DFT results

When the single-layer MoSSe (S side down)/palladium (110) interface is calculated with r²SCAN+rVV10 with HSE06 band edges (remark: this method failed a lab check: a barrier's change between two contacts, against spectra), the φBn is 0.781 eV and the φBp is 1.17 eV.

We ran r²SCAN+rVV10 on the terbium monotelluride (100)/RuAl₂ (111) interface (remark: this method failed a lab check: work of separation) and found that its interface separation energy is 1.35 J m⁻².